{"compound": "AlRbSe₂O₈", "space_group": "P3̄m1", "system": "external pressure of 8 GPa", "method": "GLLB-SC", "remark": "doubtful", "hole effective mass (harmonic mean over directions) [m0]": 3.294}
{"compound": "Li₅AsO₅", "space_group": "C2/m", "method": "PBEsol", "remark": "doubtful", "hole effective mass (harmonic mean over directions) [m0]": 1.826}
{"compound": "CdTl₂MgF₆", "space_group": "P4/mmm", "system": "external pressure of 6 GPa", "method": "PBEsol", "remark": "doubtful", "hole effective mass (harmonic mean over directions) [m0]": 0.818}
{"compound": "Rb2TiClBr5", "space_group": "I4mm", "method": "r2SCAN", "remark": "doubtful", "hole effective mass (harmonic mean over directions) [m0]": 1.149}